First-principles data

Q: What does PBE0 give for GdY<sub>2</sub>Sc<sub>3</sub>O<sub>12</sub> (space group Cm, No. 8) (remark: the magnetic order is undecided)?
A: The largest atom-resolved magnetic moment is 6.84 μB, the magnetisation μ<sub>0M</sub> is 0.38 T and the energy of the lowest non-ferromagnetic order relative to the ferromagnetic state is 0.0 meV per magnetic atom.

Task: estimate the r2SCAN result for Ti<sub>17</sub>O<sub>32</sub> (space group Imm2, No. 44) (remark: the magnetic order is undecided).
Answer: largest atom-resolved magnetic moment 0.20 μB, magnetisation μ<sub>0M</sub> 0.01 T and unsigned degree of spin polarisation at E<sub>F</sub> 0.00 %

Task: estimate the r²SCAN+U result for NaNi3O6 (space group C2/m) (remark: the magnetic order is undecided).
Answer: largest atom-resolved magnetic moment 0.93 μB, magnetisation μ<sub>0M</sub> 0.10 T and energy of the lowest non-ferromagnetic order relative to the ferromagnetic state 0.0 meV per magnetic atom

Task: estimate the r2SCAN result for MoZr<sub>4</sub>C<sub>2</sub>N<sub>2</sub> (space group I4/mmm, No. 139).
Answer: largest atom-resolved magnetic moment 0.76 μB, magnetisation μ<sub>0M</sub> 0.00 T, unsigned degree of spin polarisation at E<sub>F</sub> 0.00 % and energy of the lowest non-ferromagnetic order relative to the ferromagnetic state -44.6 meV per magnetic atom

Task: estimate the r2SCAN result for GdScO3 (space group Pnma).
Answer: largest atom-resolved magnetic moment 6.85 μB, magnetisation μ<sub>0M</sub> 0.00 T and energy of the lowest non-ferromagnetic order relative to the ferromagnetic state -2 meV per magnetic atom

Task: estimate the r²SCAN+rVV10 result for V<sub>2</sub>ScTe<sub>3</sub> (space group P6<sub>3</sub>22, No. 182).
Answer: largest atom-resolved magnetic moment 2.61 μB, magnetisation μ<sub>0M</sub> 0.17 T, unsigned degree of spin polarisation at E<sub>F</sub> 61 % and energy of the lowest non-ferromagnetic order relative to the ferromagnetic state -27 meV per magnetic atom

Task: estimate the r2SCAN result for Rh<sub>3</sub>LiO<sub>6</sub> (space group Pnma, No. 62) (remark: the magnetic order is undecided).
Answer: largest atom-resolved magnetic moment 0.30 μB, magnetisation μ<sub>0M</sub> 0.00 T, unsigned degree of spin polarisation at E<sub>F</sub> 0.00 % and energy of the lowest non-ferromagnetic order relative to the ferromagnetic state -3 meV per magnetic atom

Task: estimate the r²SCAN+U result for VCr<sub>2</sub>Li<sub>3</sub>O<sub>6</sub> (space group C2/m, No. 12) (remark: the magnetic order is undecided).
Answer: largest atom-resolved magnetic moment 2.42 μB, magnetisation μ<sub>0M</sub> 0.44 T and energy of the lowest non-ferromagnetic order relative to the ferromagnetic state -50 meV per magnetic atom

Task: estimate the r2SCAN result for Ru<sub>2</sub>CsO<sub>6</sub> (space group Fd-3m, No. 227).
Answer: largest atom-resolved magnetic moment 1.03 μB, magnetisation μ<sub>0M</sub> 0.00 T, unsigned degree of spin polarisation at E<sub>F</sub> 0.00 % and energy of the lowest non-ferromagnetic order relative to the ferromagnetic state -45 meV per magnetic atom

Task: estimate the r2SCAN result for ReMn<sub>31</sub>N<sub>32</sub> (space group Pm-3m, No. 221).
Answer: largest atom-resolved magnetic moment 3.52 μB, magnetisation μ<sub>0M</sub> 0.04 T, unsigned degree of spin polarisation at E<sub>F</sub> 1 % and energy of the lowest non-ferromagnetic order relative to the ferromagnetic state -107 meV per magnetic atom

Q: What does r²SCAN+U give for V<sub>3</sub>PdZn<sub>4</sub>Mg<sub>24</sub>O<sub>32</sub> (space group Immm, No. 71) (remark: the magnetic order is undecided)?
A: The largest atom-resolved magnetic moment is 2.23 μB, the magnetisation μ<sub>0M</sub> is 0.06 T and the energy of the lowest non-ferromagnetic order relative to the ferromagnetic state is -25.6 meV per magnetic atom.

Q: What does HSE06 give for cubic ferrous molybdate (space group P-43m)?
A: The largest atom-resolved magnetic moment is 3.36 μB, the magnetisation μ<sub>0M</sub> is 0.00 T and the energy of the lowest non-ferromagnetic order relative to the ferromagnetic state is -9 meV per magnetic atom.

Q: What does r2SCAN give for Cd<sub>8</sub>Mn<sub>7</sub>Hf<sub>6</sub> (space group P-1, No. 2)?
A: The largest atom-resolved magnetic moment is 3.33 μB, the magnetisation μ<sub>0M</sub> is 0.28 T and the unsigned degree of spin polarisation at E<sub>F</sub> is 4 %.

Q: What does r2SCAN give for Ba3InN (space group Pm-3m)?
A: The largest atom-resolved magnetic moment is 0.65 μB, the magnetisation μ<sub>0M</sub> is 0.00 T, the unsigned degree of spin polarisation at E<sub>F</sub> is 0.00 % and the energy of the lowest non-ferromagnetic order relative to the ferromagnetic state is -15 meV per magnetic atom.

Task: estimate the r2SCAN result for Sr<sub>7</sub>GdAg<sub>8</sub>SiO<sub>32</sub>As<sub>7</sub> (space group Cm, No. 8) (remark: the magnetic order is undecided).
Answer: largest atom-resolved magnetic moment 6.86 μB, magnetisation μ<sub>0M</sub> 0.10 T and energy of the lowest non-ferromagnetic order relative to the ferromagnetic state 0.0 meV per magnetic atom

Q: What does r2SCAN give for Ru<sub>2</sub>RbO<sub>6</sub> (space group P6<sub>3</sub>/mcm, No. 193)?
A: The largest atom-resolved magnetic moment is 0.98 μB, the magnetisation μ<sub>0M</sub> is 0.00 T, the unsigned degree of spin polarisation at E<sub>F</sub> is 0.00 % and the energy of the lowest non-ferromagnetic order relative to the ferromagnetic state is -98 meV per magnetic atom.

Task: estimate the r2SCAN result for Ca3V2H4Si2O8 (space group I-42d).
Answer: largest atom-resolved magnetic moment 1.33 μB, magnetisation μ<sub>0M</sub> 0.00 T and energy of the lowest non-ferromagnetic order relative to the ferromagnetic state -1 meV per magnetic atom

Q: What does r2SCAN give for Co<sub>4</sub>NbP<sub>2</sub> (space group P4<sub>2</sub>/mnm, No. 136)?
A: The largest atom-resolved magnetic moment is 1.24 μB, the magnetisation μ<sub>0M</sub> is 0.00 T, the unsigned degree of spin polarisation at E<sub>F</sub> is 0.00 % and the energy of the lowest non-ferromagnetic order relative to the ferromagnetic state is -4 meV per magnetic atom.

Task: estimate the r2SCAN result for Th7Co4Ge2Si7 (space group Cmmm) (remark: the magnetic order is undecided).
Answer: largest atom-resolved magnetic moment 1.08 μB, magnetisation μ<sub>0M</sub> 0.10 T, unsigned degree of spin polarisation at E<sub>F</sub> 14 % and energy of the lowest non-ferromagnetic order relative to the ferromagnetic state 0.0 meV per magnetic atom

Q: What does r2SCAN give for V<sub>8</sub>S<sub>7</sub> (space group Pm, No. 6)?
A: The largest atom-resolved magnetic moment is 2.17 μB and the magnetisation μ<sub>0M</sub> is 0.00 T.

Task: estimate the r²SCAN+U result for GaFeCa<sub>2</sub>O<sub>6</sub> (space group P2<sub>1</sub>/c, No. 14) (remark: the magnetic order is undecided).
Answer: largest atom-resolved magnetic moment 2.79 μB, magnetisation μ<sub>0M</sub> 0.00 T and energy of the lowest non-ferromagnetic order relative to the ferromagnetic state -1 meV per magnetic atom

Task: estimate the r²SCAN+U result for La<sub>17</sub>Cu<sub>6</sub>CmO<sub>36</sub> (space group C2/m, No. 12) (remark: the magnetic order is undecided).
Answer: largest atom-resolved magnetic moment 6.42 μB, magnetisation μ<sub>0M</sub> 0.09 T and energy of the lowest non-ferromagnetic order relative to the ferromagnetic state 0.0 meV per magnetic atom

Task: estimate the r²SCAN+rVV10 result for Mo<sub>4</sub>Ta<sub>8</sub>AsSe<sub>23</sub> (space group Cm, No. 8) (remark: the magnetic order is undecided).
Answer: largest atom-resolved magnetic moment 0.07 μB, magnetisation μ<sub>0M</sub> 0.01 T and unsigned degree of spin polarisation at E<sub>F</sub> 38 %

Task: estimate the r2SCAN result for NiCoGe (space group P6<sub>3</sub>/mmc, No. 194).
Answer: largest atom-resolved magnetic moment 1.08 μB, magnetisation μ<sub>0M</sub> 0.00 T, unsigned degree of spin polarisation at E<sub>F</sub> 0.00 % and energy of the lowest non-ferromagnetic order relative to the ferromagnetic state -24 meV per magnetic atom